Calculated properties

holmium oxytelluride [I4/mmm] by hybrid DFT (HSE06) (remark: 4f levels left out) → calculated smallest direct gap 2.95 eV, calculated band gap with SOC 1.55 eV